{"compound": "trigonal Sc39N34", "space_group": "P-3m1, No. 164", "method": "r2SCAN", "density [g/cm³]": 4.12, "energy above competing phases [meV/atom]": 17, "cohesive energy [eV/atom]": 6.41, "states at Fermi level [per eV per atom]": 0.16}
{"compound": "BaReSbO7", "space_group": "R-3", "method": "r2SCAN", "density [g/cm³]": 5.94, "energy above competing phases [meV/atom]": 42, "cohesive energy [eV/atom]": 5.31}
{"compound": "orthorhombic Ca2Rh2In", "space_group": "Immm, No. 71", "method": "r2SCAN", "density [g/cm³]": 6.08, "energy above competing phases [meV/atom]": -37, "cohesive energy [eV/atom]": 4.06, "states at Fermi level [per eV per atom]": 0.33}
{"compound": "MgHf2B3", "space_group": "P-3m1", "method": "r2SCAN", "density [g/cm³]": 8.81, "energy above competing phases [meV/atom]": 17, "cohesive energy [eV/atom]": 6.29, "states at Fermi level [per eV per atom]": 0.16}
{"compound": "orthorhombic KGdHfO4", "space_group": "Cmcm, No. 63", "method": "r2SCAN", "density [g/cm³]": 7.07, "energy above competing phases [meV/atom]": -17, "cohesive energy [eV/atom]": 6.58}
{"compound": "tetragonal KBa2NiCl3", "space_group": "P4/mmm, No. 123", "method": "r2SCAN+rVV10", "density [g/cm³]": 3.37, "energy above competing phases [meV/atom]": 302, "cohesive energy [eV/atom]": 3.67}
{"compound": "δ-MoN", "space_group": "P63mc", "lab value": "MoN (phase not stated): density 9180 kg/m³", "method": "r2SCAN", "density [g/cm³]": 9.09, "cohesive energy [eV/atom]": 5.72, "states at Fermi level [per eV per atom]": 0.34}
{"compound": "trigonal Cs2LiY3Se6", "space_group": "P321, No. 150", "method": "r2SCAN+rVV10", "density [g/cm³]": 4.48, "energy above competing phases [meV/atom]": 39, "cohesive energy [eV/atom]": 4.68}
{"compound": "trigonal NiB36N36", "space_group": "P3m1, No. 156", "method": "r2SCAN+rVV10", "density [g/cm³]": 2.42, "energy above competing phases [meV/atom]": 48, "cohesive energy [eV/atom]": 6.88}
{"compound": "Ga2AlN3", "space_group": "I-4m2", "method": "r2SCAN+rVV10", "density [g/cm³]": 5.25, "energy above competing phases [meV/atom]": 14, "cohesive energy [eV/atom]": 5.05}
{"compound": "monoclinic Ba2Pt2O5", "space_group": "P21/m, No. 11", "method": "r2SCAN+U", "density [g/cm³]": 8.22, "energy above competing phases [meV/atom]": 150}
{"compound": "Ga3Zr8Si5Te8", "space_group": "P-4m2", "method": "PBEsol", "density [g/cm³]": 7.07, "energy above competing phases [meV/atom]": 8, "states at Fermi level [per eV per atom]": 0.28}
{"compound": "tetragonal Sr2LaTe3", "space_group": "I4/mmm, No. 139", "method": "r2SCAN", "density [g/cm³]": 5.34, "cohesive energy [eV/atom]": 4.33, "states at Fermi level [per eV per atom]": 0.337}
{"compound": "Y15ThO24", "space_group": "R-3", "method": "r2SCAN", "density [g/cm³]": 5.35, "energy above competing phases [meV/atom]": 27, "cohesive energy [eV/atom]": 7.24}
{"compound": "trigonal CaZnPbAs2", "space_group": "P-3m1, No. 164", "method": "rev-vdW-DF2", "density [g/cm³]": 6.12, "energy above competing phases [meV/atom]": 4}
{"compound": "hexagonal VO2", "space_group": "P63/mmc, No. 194", "lab value": "VO2 (P21/c): density 4.65 g/cm³ (specific gravity), cohesive energy 5.96 eV per atom (heats of formation)", "method": "r2SCAN+rVV10", "density [g/cm³]": 4.50, "energy above competing phases [meV/atom]": 361, "cohesive energy [eV/atom]": 5.86, "states at Fermi level [per eV per atom]": 0.42}
{"compound": "monoclinic TiO", "space_group": "C2/m, No. 12", "lab value": "TiO (phase not stated): density 4.93 g/cm³, cohesive energy 6.44 eV per atom", "method": "r2SCAN", "density [g/cm³]": 4.88, "cohesive energy [eV/atom]": 6.49, "states at Fermi level [per eV per atom]": 0.352}
{"compound": "monoclinic WPt3", "space_group": "C2/m, No. 12", "method": "r2SCAN", "density [g/cm³]": 20.97, "cohesive energy [eV/atom]": 6.55, "states at Fermi level [per eV per atom]": 0.548}
{"compound": "MgScO(BO3)", "space_group": "Pmc21", "lab value": "MgScO(BO3) (warwickite, Pnma): density 3.325 g/cm³ (X-ray diffraction)", "method": "r2SCAN", "density [g/cm³]": 3.35, "energy above competing phases [meV/atom]": 18, "cohesive energy [eV/atom]": 6.51}
{"compound": "hexagonal Li2ZnGeC6", "space_group": "P-6m2, No. 187", "method": "r2SCAN", "density [g/cm³]": 2.82, "cohesive energy [eV/atom]": 5.52, "states at Fermi level [per eV per atom]": 0.09}
{"compound": "monoclinic BeAl2Si34C36", "space_group": "Cm, No. 8", "system": "NSP calculation", "method": "r2SCAN", "density [g/cm³]": 3.19, "cohesive energy [eV/atom]": 6.33}
{"compound": "monoclinic Li7MgScHf6N12", "space_group": "C2, No. 5", "method": "r2SCAN", "density [g/cm³]": 7.93, "energy above competing phases [meV/atom]": 14, "cohesive energy [eV/atom]": 5.71}
{"compound": "tetragonal NdAuTe", "space_group": "P4/nmm, No. 129", "method": "r2SCAN+rVV10", "density [g/cm³]": 9.50, "states at Fermi level [per eV per atom]": 0.058}
{"compound": "cubic Sc4As3Te", "space_group": "Pm-3m, No. 221", "method": "r2SCAN+rVV10", "density [g/cm³]": 5.14, "energy above competing phases [meV/atom]": 89, "cohesive energy [eV/atom]": 5.07, "states at Fermi level [per eV per atom]": 0.24}
{"compound": "monoclinic Co3Si4O10Cl2", "space_group": "C2/m, No. 12", "method": "r2SCAN+U+rVV10", "density [g/cm³]": 3.75, "energy above competing phases [meV/atom]": 6}
{"compound": "Ga2AlSe2S2", "space_group": "P63/mmc", "method": "r2SCAN+rVV10", "density [g/cm³]": 4.17, "energy above competing phases [meV/atom]": 36, "cohesive energy [eV/atom]": 3.91}
{"compound": "trigonal KBa2Ta2VO9", "space_group": "P-3m1, No. 164", "method": "r2SCAN", "density [g/cm³]": 7.36, "energy above competing phases [meV/atom]": 2, "cohesive energy [eV/atom]": 6.50}
{"compound": "orthorhombic Be3Ge2SiAs6", "space_group": "Fdd2, No. 43", "method": "r2SCAN", "density [g/cm³]": 4.61, "energy above competing phases [meV/atom]": 1, "cohesive energy [eV/atom]": 3.68}
{"compound": "tetragonal Na4Ag2Se", "space_group": "I-42d, No. 122", "method": "r2SCAN+rVV10", "density [g/cm³]": 3.74, "energy above competing phases [meV/atom]": 240, "cohesive energy [eV/atom]": 2.25}
{"compound": "tetragonal CaYNiGa3", "space_group": "I-4m2, No. 119", "method": "r2SCAN", "density [g/cm³]": 5.38, "energy above competing phases [meV/atom]": 14, "cohesive energy [eV/atom]": 3.87, "states at Fermi level [per eV per atom]": 0.52}
{"compound": "rhombohedral Na4Hf3Be8", "space_group": "R-3m, No. 166", "method": "r2SCAN+rVV10", "density [g/cm³]": 4.05, "cohesive energy [eV/atom]": 3.70, "states at Fermi level [per eV per atom]": 0.42}
{"compound": "monoclinic TaNb2O6", "space_group": "P21/c, No. 14", "method": "r2SCAN", "density [g/cm³]": 7.30, "energy above competing phases [meV/atom]": 38, "cohesive energy [eV/atom]": 7.02}